Within r²SCAN, Ir at the Si position (IrSi) in 4H-silicon carbide (minimum-energy configuration at every charge state) (remark: not checked against measurements) is found to have a lowest eigenvalue of the elastic dipole tensor in charge state 0 (positive for lattice expansion) of 6.3 eV, a median of the three elastic dipole tensor eigenvalues for the defect with charge 0 (positive when the crystal tends to expand) of 6.3 eV and an elastic dipole tensor, max. principal value (q = 0, > 0 for expansion) of 13.3 eV.

A defect pair of N at the O position and a H interstitial (N_O–H_i) in monoclinic hafnium dioxide (P21/c, #14) (minimum-energy configuration at every charge state) was studied in HSE (remark: the pair may not be bound; not checked against measurements), where its lowest of the three principal elastic dipole components, charge -2, Fermi level pinned to the VBM (positive = lattice dilation) equals -0.5 eV, its P2 (principal elastic dipole components ordered P1 ≤ P2 ≤ P3, positive = expansive), q = -2, EF = E_VBM equals 4.6 eV and its P_max(q = -2, EF = E_VBM), largest eigenvalue of the elastic dipole tensor (positive = expansion) equals 14.2 eV.

A defect pair of a monovacancy and a Cl interstitial (Vac_Si–Cl_i) in silicon (Si) (minimum-energy configuration at every charge state) was studied in DD-r²SCAN (remark: the spin is unsure), where its lowest eigenvalue of the elastic dipole tensor in charge state 0 (positive for lattice expansion) equals 5.9 eV, its median of the three elastic dipole tensor eigenvalues for the defect with charge 0 (positive when the crystal tends to expand) equals 6.4 eV and its elastic dipole tensor, max. principal value (q = 0, > 0 for expansion) equals 10.9 eV.